Simulation summary

## As in place of one Al atom 2.9 Å below the Al-terminated NiAl(100) surface
rev-vdW-DF2 results
As height above the topmost atoms of the clean surface: -2.84 angstrom
deviation of the arsenic atom from the regular lattice position: 0.02 angstrom
d$_{min}$(As–Ni): 2.49 angstrom
d$_{min}$(As–Al): 2.90 angstrom
partial charge on As from Bader analysis: -0.34 e
maximal displacement magnitude among host atoms: 0.06 angstrom